DFT results

According to DFT-HSE06, Ti4Fe2Ir4Pd2ZnGa3 (Fmm2) (remark: doubtful: it includes the strain energy of another functional's geometry) has an energy of mixing from Ti2FeIr2PdZn2 and Ti2FeIr2PdGa2 in the P-4m2 structure of -73.08 meV/atom.